formula & symmetry & method & enthalpy of formation [eV atom⁻¹] \\
\hline
Sr$_{2}$MgPbS$_{4}$ & P2/m, No. 10 & PET-OMAD-S (machine-learned potential) & -1.54 \\